Calculated properties

gas-phase ligand-exchange reaction ReF6 + Zn(C2H5)2 → Re(C2H5)F5 + Zn(C2H5)F by transition-state theory with Eckart tunneling on PBE0-D3(BJ)//ωB97X-D3(BJ) (remark: not checked against measurements; strong spin-orbit coupling is left out) => log10 of the high-pressure-limit rate constant (cm³ molecule⁻¹ s⁻¹) at 100 °C -21.4, log10 of the high-pressure-limit rate constant (cm³ molecule⁻¹ s⁻¹) at 200 °C -20.2, log10 of the high-pressure-limit rate constant (cm³ molecule⁻¹ s⁻¹) at 300 °C -19.3, log10 of the high-pressure-limit rate constant (cm³ molecule⁻¹ s⁻¹) at 400 °C -18.7
NbBr5 adsorbed on Si-terminated NbSi2(10-12) precovered with 16.9 Nb per nm², 1.53 nm² cell by rev-vdW-DF2 (remark: the surface itself rearranges; a bond is so stretched that an adsorbate may be little more than its pieces; the layer rearranges into a lower form than its reference; an adsorbed state may be short-lived; it may split as it lands; the layer is metastable) => q_Bader(ads) -1.63 e, ΔΦ (after minus before adsorption) 0.91 eV, highest adsorbate normal-mode frequency (harmonic approximation) 246 cm-1
melt-quenched amorphous InGaZnO4 (quench rate 3 K/ps), O atom (neighbours Ga at 1.77 Å (which has 4 O), Zn at 1.94 Å (4 O), In at 2.15 Å (5 O); 1.8 Å from the defect) at an O vacancy (charge +2; the missing O was bonded to 1 In, 1 Ga and 1 Zn; nearest metals Ga at 2.2 Å, In at 2.3 Å, Zn at 2.3 Å, Zn at 2.7 Å and Zn at 3.2 Å), 1 eV line broadening, absolute energy scale set by the measured peak of ZnO by LAK with a full core hole on r2SCAN geometries (remark: such values missed their lab check; a learned potential made the glass) => oxygen K-edge XAS onset (0.25 Mb cross-section threshold) 531.87 eV, O K-edge absorption centroid position in the 528–548 eV window 538.68 eV, energy of the 1st of 4 peaks in the oxygen K-edge X-ray absorption spectrum 533.4 eV, position of the 2nd of 4 oxygen K-edge absorption peaks 537.6 eV, energy of the 3rd of 4 peaks in the O K-edge XAS spectrum 541.3 eV, X-ray absorption peak energy E_p (O K edge, 4th of 4 peaks) 545.9 eV
a-In–Ga–Zn–O with cation ratio In:Ga:Zn = 1:1:4, Zn atom (neighbours O at 1.90 and 1.92 Å; H at 1.60 Å; nearest metal Zn at 2.98 Å; 1.6 Å from the defect) at an O vacancy with one H 3.0 Å away (charge -1; as H on metal; the missing O was bonded to 1 In and 2 Zn; the metals nearest to the vacant site are In at 1.5 Å, Zn at 1.7 Å, Zn at 2.6 Å, Ga at 3.1 Å and Zn at 3.1 Å) by LAK ΔSCF on r2SCAN geometries (remark: not checked against measurements; a learned potential made the glass; metals trap two of the electrons, and in HSE06 such forms are almost never as stable as charge +1; without the cell's charged background, about 0.2 eV higher per unit of positive charge) => Zn 2p chemical shift in binding energy, referenced to the average of all Zn sites in the defect-free film 0.33 eV
chlorinated rutile TiO2(110), with 2.6 terminal Cl and 2.6 bridging Cl per nm², C atom (bonded to H and 2 O) of intact adsorbed HCOOH, coverage 0.87 per nm² by r2SCAN on r2SCAN+rVV10 geometries (remark: less sure, as electrons probably drifted into a level that the hole pulls down) => QTAIM charge of C in the presence of the core hole, including the hole's charge 0.55 e, adsorbate Bader electron gain in the core-hole state (overstates charge transfer) 0.32
bare Al(111) surface, band of the umbrella of CH3 bonded to N (2 modes per cell) at the reacting site after the step SiMe3(NMe2) → SiMe3* + NMe2*, lateral cell size 1.1 nm² by rev-vdW-DF2 (remark: not checked against measurements; the product may have lower forms) => infrared intensity I_⊥ (per cell, field perpendicular to the surface plane) 1.2 km/mol
gaseous CoCp(CO)(OH2), name: aqua(carbonyl)(cyclopentadienyl)cobalt by ωB97X-D3(BJ) (remark: a ground state's spin is unsure) => shortest Co–C bond length (central atom to ligand) 1.813 angstrom, maximum Co–C distance (central atom to ligand) 2.265 angstrom, central atom–ligand distance d(Co–O) 2.251 angstrom, C–Co–Cg angle (Cg = Cp ring centroid) 131 degrees, angle subtended at Co by C and O 102 degrees, ∠Cp–Co–O 125 degrees
amorphous oxide of In and Zn in the atomic ratio 1:2, O atom (bonded to 1 In and 3 Zn; 4.00 Å from the defect) at interstitial H (charge +1; as a hydroxyl; nearest metals Zn at 2.4 Å, Zn at 2.5 Å, In at 2.7 Å, In at 2.7 Å and Zn at 3.0 Å) by r2SCAN (remark: not checked against measurements; a learned potential made the glass; without the cell's charged background, about 0.2 eV higher per unit of positive charge; with the core hole its sign may differ) => ΔE_B(O 1s, initial state) with respect to the pristine-film O average -0.05 eV, initial-state ΔBE(O 1s) vs. the same atom without the defect 0.12 eV
gaseous Ru(CO)(N2), name: carbonyl(dinitrogen)ruthenium by G0W0@ωB97X-D3(BJ)//ωB97X-D3(BJ) (remark: not checked against measurements) => electron binding energy of occupied level 7, numbered downward from the highest with degenerate levels taken together 15.0 eV, electron binding energy of occupied level 8, numbered downward from the highest with degenerate levels taken together 16.3 eV, electron binding energy of occupied level 9, numbered downward from the highest with degenerate levels taken together 16.9 eV, electron binding energy of occupied level 10, numbered downward from the highest with degenerate levels taken together 18.2 eV, electron binding energy of occupied level 11, numbered downward from the highest with degenerate levels taken together 20.1 eV, electron binding energy of occupied level 12, numbered downward from the highest with degenerate levels taken together 33.9 eV
wurtzite GaN (space group P63mc), F on N's site next to Fe on Ga's site, in its lowest form at each charge by r2SCAN (remark: not checked against measurements) => relaxation volume in charge state +2 with the Fermi level at the valence band maximum 7.4 Å3, relaxation volume at charge +2, Fermi level at the bottom of the conduction band 18.8 Å3, linear strain dependence of the formation energy under in-plane biaxial tension on (001), defect charge +2, Fermi level pinned at the valence band edge -209 meV/%, minimum ∂E_form/∂ε over orientations, uniaxial tension along [100] with lateral relaxation, charge state +2, Fermi level at E_v -72 meV/%, formation energy change per unit tensile strain under [100] uniaxial stress, highest value over orientations, q = +2, E_F at the valence band maximum -68 meV/%
clean (100) surface of TiN, C atom (in C11H10Co2O5; bonded to 2 C and 2 Co) of the adsorbed product of the step CCTBA → CO* + C11H10Co2O5* (CCTBA dissociates at its Co-C bond), adsorbed at a surface density of 0.86 × 10¹⁴ per cm² by r2SCAN on r2SCAN+rVV10 geometries (remark: the product may have lower forms; a charge-transfer final state, so the main line may lie higher) => QTAIM charge of C in the presence of the core hole, including the hole's charge -1.24 e, adsorbate Bader electron gain in the core-hole state (overstates charge transfer) 0.75
2H-MoSe2 (space group P63/mmc), Pt at the Mo position by HSE06 (remark: spin-orbit coupling matters here, and is left out; less sure for a partly filled d or f shell) => donor level (+1/0) above E_v 0.14 eV, donor level (+1/0) below E_c 1.27 eV, acceptor level (0/-1) above E_v 0.69 eV, acceptor level (0/-1) below E_c 0.73 eV
W (space group Im-3m), ordered alloy with Ga on 1 of 16 W sites, neutral W15Ga cell of symmetry Pm-3m, in tension along [100], other stresses relaxed by PBEsol => tensile Cauchy stress σ at a strain of 15% 23.7 GPa, tensile Cauchy stress σ at a strain of 17.5% 21.6 GPa
freestanding (101)-oriented tetragonal Hf0.5Zr0.5O2 (P42/nmc) thin film with a thickness of 6 cation layers, hkl for a, b, c = 3.6, 3.6, 5.2 Å, Hf and Zr on alternating planes, no adsorbates, 2 Sm_Hf and 1 V_O in each 45 Å² surface cell, dopants in cation layer 1 by one-shot HSE06 on r2SCAN+rVV10 orbitals and geometries (remark: the same calculation in r2SCAN+rVV10 missed its lab check; the doped film is only metastable; the doped film is only metastable with the dopants in the middle; includes a rearrangement of a face with the dopants in the middle) => Sm dopant segregation energy from the center of the film (negative favors segregation) -0.817 eV per Sm
amorphous oxide of In and Ga in the atomic ratio 1:2, In atom (bonded to 6 O; to 5 O without the defect; 3.70 Å from the defect) at an O vacancy holding one H (charge -1; as H on metal; the missing O was bonded to 3 Ga; nearest metals Ga at 1.6 Å, Ga at 2.1 Å, Ga at 2.9 Å, In at 3.1 Å and In at 3.4 Å) by r2SCAN (remark: such values missed their lab check, which had only other elements; a learned potential made the glass; metals trap two of the electrons, and in HSE06 such forms are almost never as stable as charge +1; includes a lasting rearrangement of the glass) => ¹¹⁵In NQCC (C_Q) -253 MHz, EFG tensor asymmetry 0.37
amorphous In-Ga oxide (In:Ga = 2:1), O atom (bonded to 4 In; 3.21 Å from the defect) at interstitial H (charge -1; as a hydroxyl; nearest metals In at 2.4 Å, In at 2.5 Å, In at 2.5 Å, In at 2.9 Å and Ga at 3.2 Å) by r2SCAN (remark: not checked against measurements; a learned potential made the glass; it may ionize in a larger cell; metals trap two of the electrons, and in HSE06 such forms are almost never as stable as charge +1; includes a lasting rearrangement of the glass; without the cell's charged background, about 0.2 eV higher per unit of positive charge; with the core hole its sign may differ) => ΔE_B(O 1s, initial state) with respect to the pristine-film O average -0.03 eV, initial-state ΔBE(O 1s) vs. the same atom without the defect -0.08 eV
MgZnO2 (space group Pmc21), Ru at the Zn position, chemically ordered alloy by r2SCAN => Q_Bader(Ru), q = +3 1.97 e, Q_Bader(Ru), q = +2 1.67 e, Q_Bader(Ru), q = 0 1.07 e
a-LaAlO3, reaction La-O + H2 → La-H + H-O of one molecule with one La-O bond, at a representative 2.68 Å La–O bond, with the attacked La coordinated by 6 O, and the leaving O by 1 Al and 3 La at 92°, 100° and 141° to that bond by r2SCAN on r2SCAN+rVV10 geometries (remark: not checked against measurements; a learned potential made the glass; other bonds change too; the search is unsure in glasses with a metal) => energy of the unreacted molecule adjacent to the bond vs. the isolated molecule and guest-free glass 0.99 eV
amorphous In-Ga oxide (In:Ga = 1:5), O atom (bonded to 1 In and 2 Ga; 3.40 Å from the defect) at an O vacancy (charge 0; the missing O was bonded to 3 Ga; nearest metals Ga at 1.4 Å, Ga at 1.7 Å, Ga at 2.1 Å, Ga at 3.1 Å and Ga at 3.6 Å) by r2SCAN (remark: such values missed their lab check; a learned potential made the glass) => ¹⁷O C_Q 5.23 MHz, EFG tensor asymmetry 0.41
pristine Nb(110), ordered monolayer of the thiol C18H38S (R-SH → RS* + ½ H2, R = octadecyl), 4.34 molecules per square nanometre, with 1 in the computational cell by rev-vdW-DF2 (remark: not checked against measurements) => energy of reaction per attached molecule starting from the unfunctionalised substrate and the gas (negative if downhill) -4.19 eV, areal reaction energy ΔE/A (uncoated surface and gas as reference, ΔE < 0 favorable) -18.2 eV/nm², substrate work function before coating 4.68 eV
sphalerite ZnSe, complex of Li at the Zn position and a Se monovacancy, charge -1, atom: Se with 3 Zn at 2.41 Å and 1 Li at 2.47 Å, 2.5 Å from the defect by HSE06 ΔSCF on r2SCAN geometries (remark: such values missed their lab check, which had only other elements) => Se 3d XPS chemical shift relative to the defect-free host -0.70 eV
a Ga vacancy near the interface of SiO2 on the polar faces of Al0.25Ga0.75N, 3.2 Å into the Al0.25Ga0.75N from interface 1, the metal face, (0001), of Al0.25Ga0.75N against SiO2, at a site bonded to 4 N by TASK (remark: one site in one model; shallow levels aren't counted; a broken-symmetry spin state) => most stable defect charge state with the Fermi energy at the valence-band maximum of Al0.25Ga0.75N 1 e, favored charge state under n-type-limit conditions, E_F = E_C of Al0.25Ga0.75N -3 e
a Si dangling bond (backed by two Si and one O) near the interface of SiO2 on Si(001), 1.2 Å into the Si from interface 1, total charge 0, reaction: Si• + NH3 → Si-NH2 + H by HSE06 (remark: one path at one site in one model; the bonds that change differ from those named; the released atom ends up bonded, not free; only one step of a longer route, starting from an intermediate; not checked against measurements) => E_TS relative to neutral DB + NH3(g) 0.31 eV
W(110)/w-Al0.67Sc0.33N(0001)/W(110) capacitor in short circuit, 8 cation planes thick, ordered alloy with zigzag chains of the rarer cation, bcc W strained to fit the film, abrupt single-domain model, with 1/3 N removed for each outermost cation at its top interface, polarized away from the top interface by HSE06 band edges on the r2SCAN+rVV10 line-up (remark: this method missed its lab check) => n-type Schottky barrier with polarisation pointing away from the interface 1.30 eV, conduction-band offset from the electrode Fermi level (P toward the interface) 1.82 eV, hole barrier height for polarization directed away from the interface 2.94 eV, p-type Schottky barrier with polarisation pointing towards the interface 2.42 eV
the aqueous half-reaction [NiCl4(H2O)2]⁻ + e⁻ ⇌ [NiCl4(H2O)2]²⁻ by PBE0-D3(BJ)/SMD//B3LYP-D4 with no outer waters and a literature proton hydration energy (remark: the same calculation in ωB97M-V/SMD missed its lab check; the method's mean absolute error on like measurements is 0.38 V; a species may have a lower form) => standard reduction potential on the SHE scale 1.58 V
a-In–Ga–Zn–O with cation ratio In:Ga:Zn = 4:1:1, O atom (bonded to 3 In and 1 Zn at 2.10 to 2.23 Å), sample 5, generated by quenching, no defect introduced by LAK on r2SCAN geometries (remark: such values missed their lab check; a learned potential made the glass) => ¹⁷O C_Q -2.65 MHz
the intermediate in the aqueous cleavage of the Si-H bond of SiH2(GeH3)-H (a cluster model of SiGe) by water (helped by NH3), 3 further explicit waters, etchant at 1 mol/L, associative path; at this point: adduct by B3LYP-D4/C-PCM => Si–H distance to the leaving group 1.486 angstrom, interatomic distance between Si and O in the new bond 1.835 angstrom, angle between the newly bound group and the leaving group at the reaction center 89 degrees
Al/V co-substituted Pca2₁ HfO2 (Al on 3.12% of cation sites, V on 3.12% of cation sites), zero external stress, single Hf30AlVO64 SQS cell, concerted ferroelectric switching via tetragonal geometry by PBEsol (remark: not checked against measurements; the tetragonal structure is distorted) => ferroelectric switching barrier 47.8 meV per formula unit, energy of the polarization-reversed state with respect to the starting state, for a fixed dopant arrangement 2.0 meV per formula unit, P_s along c (ΔP/2) 48.9 μC/cm²
pre-reactive complex for gas-phase ligand exchange between GaH2(CH3) and AlH3 to form GaH3 and AlH2(CH3), singlet state by PW6B95-D3(BJ)//ωB97X-D3(BJ) (remark: not checked against measurements) => enthalpy change from the free reactants at 298 K -130.1 kJ mol⁻¹
the gas-phase protolysis GeH4 + (CH3)2NNH2 → GeH3NHN(CH3)2 + H2 by ωB97X-D3(BJ) => Δ_rS(298 K, 1 bar) -23.1 J/(mol K), zero-point energy difference (products minus reactants) -17.9 kJ mol⁻¹
bilayer of H-MoSTe (S-Mo-Te from the bottom) in AbA CaC stacking, stacking listed bottom to top, anions in uppercase by HSE06-D3(BJ) on r2SCAN+rVV10 geometries (remark: not checked against measurements; rough, as the gap is nearly or fully closed) => electrostatic potential of the top vacuum region relative to the bottom one 3016.3 mV
the aqueous cleavage of the Ti-O bond of Ti(OH)3-OTi(OH)3 (a cluster model of TiO2) by OH⁻, 2 further explicit waters, etchant at 1 mol/L, hydrolysis by LC-ωPBE-D3(BJ)/SMD//B3LYP-D4 (remark: this method missed its lab check; the metal has fewer neighbors than in many solids, so may react far more easily than its film; the metal may hold too few waters; ωB97M-V's barriers on metals are below measured ones; forms with a further bridge, which can be much lower, were left out) => Gibbs free energy of activation ΔG‡ at 25 °C for the greatest climb from the reactants or any previously reached minimum 36.1 kJ mol⁻¹, common logarithm of the transition-state theory (TST) rate per bond per second in 1 molar etchant at 25 °C 6.5